Calculated properties

Within DFT (r2SCAN), a 2D sheet of ScSe2 (P-1, triclinic) (1 monolayer) is found to have an electron affinity χ of 4.4 eV.

Within DFT (r2SCAN), Ca substituting for Ti (site 2 of 2) in γ-Ti3O5 (C2/c) (1 in 12) is found to have a cell parameter a of 10.25 Å, a lattice parameter b of 5.076 Å, a c-axis lattice parameter of 7.154 Å, an average distance from the dopant site to its 6 nearest neighbors of 2.263 Å and a per-atom volume change ΔV/V_0 of 2.446 %.

Within DFT (PBEsol), a neutral C vacancy in K2MgC2O6 (R-3m) (33-atom cell) is found to have an average outward movement of the atoms coordinating the defect site of -0.088 Å and a max. displacement of host atoms of 0.413 Å.

A (101) slab of BiIn (P4/nmm, tetragonal) (t_film = 3.5 Å) was studied in DFT (r2SCAN) (remark: doubtful), where its DOS within ~0.2 eV of E_F equals 0.334 states/eV per atom.

AlCuNb (I4mm, tetragonal) was studied in MACE-MPA-0 (machine-learned potential), where its heat of formation equals -0.2 eV atom⁻¹.

Within DFT (PBEsol), Sn2Ir2Ce (P4/nmm, tetragonal) is found to have a calculated electronic band gap of 0.0 eV.

Within hybrid DFT (HSE06), a (101) film of WRh3Al2 (about 11 Å thick ({301} on the underlying tetragonal axes), with Ti for the outermost Al) is found to have a DOS within ~0.2 eV of E_F of 0.259 states/eV per atom.

Within DFT (r2SCAN), the (010) surface of Pb2SeTe (C2/m) (17.8 Å film) is found to have a γ_surf of 0.3 J/m2.

Within DFT-LDA, a (100) slab of KGeNO (Pca21, orthorhombic) (t_film = 14.4 Å) is found to have an electron affinity χ of 2.6 eV.

Within hybrid DFT (HSE06), Au substituting for Pt (next to 12 Pt) in Pt7Cu (Fm-3m) (1 in 28) is found to have a ΔE_sub of 0.5 eV.

Within DFT (PBEsol), a (001)-oriented film of Ga2PdBa2 (approximately 11 Å thick, indexed in the ordered unit cell, with Al on the outermost Ga sites) is found to have a mean nearest-neighbour distance of 2.847 Å, a thickness between the outermost atoms of 8.379 Å and a substituent–host nearest-neighbor distance in the film of 2.478 Å.

Within PET-OMat-S (machine-learned potential), the (100) surface of TbAu2Si2 (I4/mmm) (4.2 Å film) is found to have a γ_surf of 1.0 J/m2.

A niobium substitutional on palladium in In3Pd2 (P-3m1, trigonal) (site fraction 1/12) was studied in DFT (r2SCAN), where its cell parameter a equals 4.588 Å, its c-axis lattice parameter equals 5.558 Å, its average distance from the dopant site to its 11 nearest neighbors equals 2.921 Å and its per-atom volume change ΔV/V_0 equals 1.582 %.

Within OFR2, a neutral copper antisite on the nickel site in NiCoCuS4 (Imma, orthorhombic) (28 atoms per supercell) is found to have a DOS within ~0.4 eV of E_F of 0.479 states/eV per atom.

Within PET-OMat-S (machine-learned potential), neutral interstitial nitrogen in Al3MnLa (Pm-3m, cubic) (supercell size: 40 atoms, reference: pure elements) is found to have a formation energy E_f of -0.7 eV.

A (001) slab of Ga2Pt4Sr (P42/mnm, tetragonal) (t_film = 4.0 Å) was studied in hybrid DFT (HSE06) (remark: doubtful: it includes the strain energy of another functional's geometry), where its γ_surf equals 1.4 J/m2.